DFT results

Compound; System; Theory; Remark; Result
nitrogen-containing SiO2 on the (110) surface of silicon; "O atom (bonded to 2 Si at 1.62 Å with an angle of 128°; 3.1 Å from the defect's centre; 2.1 Å into the amorphous SiO2 from the interface) at an N dangling bond (backed by two Si) with O in place of the N (charge 0; 0.1 Å into the amorphous SiO2 from the interface) in a stack"; r2SCAN ΔSCF on HSE06 geometries; "atoms' shifts narrowly missed their lab check; one small model of the interface"; core-level O 1s binding-energy shift (relative to the same atom without the defect) -0.26 eV
a-InGaZnO (In:Ga:Zn = 1:1:2); "O atom (neighbours Zn at 1.87 Å (which has 3 O), Zn at 1.94 Å (4 O), Zn at 1.94 Å (5 O); 3.26 Å from the defect) at an O vacancy holding one H (charge -1; as H on metal; the missing O was bonded to 2 In and 2 Zn; nearest metals Zn at 1.7 Å, Zn at 2.0 Å, In at 2.1 Å, In at 2.1 Å and In at 3.1 Å)"; LAK ΔSCF on r2SCAN geometries; "not checked against measurements; a learned potential made the glass; it may ionize in a larger cell; metals trap two of the electrons, and in HSE06 such forms are almost never as stable as charge +1; without the cell's charged background, about 0.2 eV higher per unit of positive charge"; core-level O 1s binding-energy shift (relative to its element's mean in the defect-free film) -1.09 eV
a-InGaZnO (In:Ga:Zn = 1:4:1); "O atom (neighbours Ga at 1.84 Å (which has 4 O), Ga at 1.87 Å (4 O), Ga at 1.88 Å (4 O); 2.55 Å from the defect) at an O vacancy (charge 0; the missing O was bonded to 3 Ga; nearest metals Ga at 1.4 Å, Ga at 1.7 Å, Ga at 2.4 Å, Ga at 3.5 Å and In at 3.6 Å)"; LAK ΔSCF on r2SCAN geometries; "not checked against measurements; a learned potential made the glass"; core-level O 1s binding-energy shift (relative to its element's mean in the defect-free film) 0.90 eV
a-InGaZnO (In:Ga:Zn = 4:1:1); "O atom (neighbours In at 2.19 Å (which has 6 O), In at 2.21 Å (4 O), In at 2.23 Å (6 O), In at 2.23 Å (6 O); 2.85 Å from the defect) at interstitial H (charge -1; as H on metal; nearest metals In at 1.8 Å, In at 3.1 Å, In at 3.4 Å, In at 3.5 Å and In at 3.5 Å)"; HSE06 ΔSCF on r2SCAN geometries; "not checked against measurements; a learned potential made the glass; usually not the lowest form at this charge; without the cell's charged background, about 0.2 eV higher per unit of positive charge"; core-level O 1s binding-energy shift (relative to its element's mean in the defect-free film) -0.46 eV